| formula | symmetry | case | method | result |
|---|---|---|---|---|
| CrFeB2 | No. 109 | - | revPBE | D(E) averaged from about 0.2 eV below to about 0.2 eV above EF 0.535 states/eV per atom; spin polarization near EF -14.35 %; maximum local spin moment 1.615 μ_B |
| SnWO5 | No. 6 | +0.8% biaxial strain in the (001) plane | DFT (r2SCAN) | reciprocal of the direction-averaged inverse hole effective mass 2.100 m₀; elastic strain energy 1.448 meV/atom; avg. in-plane stress (+ = tension) 2.101 GPa |
| Hf3Nb2Mo3N8 | No. 6 | +3% uniaxial strain along [100], other dimensions held | rVV10 | theoretical VBM–CBM gap 0.0 eV |
| HfZrWNb2N5 | Imm2 | - | SevenNet-l3i5 (machine-learned potential) | lowest ω_opt(Γ) (< 0 if imaginary) -94.97 1/cm |
| Nb2MoWS8 | - | 2D sheet, +0.5% biaxial strain in its plane | PET-OMat-S (machine-learned potential) | elastic strain energy 0.704 meV/atom; mean in-plane 2D stress (positive = tensile) 0.722 N/m |
| Nb2Se3S | - | 2D sheet | DFT (PBEsol) | work function Φ 5.7 eV |
| Li9Ge4 | P63/mmc | -2.4% uniaxial strain along [0001] | DFT (PBE) | D(E) averaged from about 0.4 eV below to about 0.4 eV above EF 0.196 states/eV per atom; elastic strain energy 3.445 meV/atom; σ (uniaxial, tension positive) -3.043 GPa |
| Cd3TeS2 | No. 36 | - | Stillinger-Weber (force field) | cell volume per atom 28 Å3/atom |